DFT results

| compound | symmetry | method | result |
|---|---|---|---|
| monoclinic BaNiZn₁₁ | C2/m | DFT (r2SCAN) | reflectance at 450 nm 70 %; reflectance at 550 nm 69 %; reflectance at 633 nm 68 %; reflectance at 650 nm 67 % |
| cubic HfFeIrGa | F4̄3m | DFT (r2SCAN) | stiffness coefficient c11 300 GPa; stiffness coefficient c12 133 GPa; stiffness coefficient c44 113 GPa |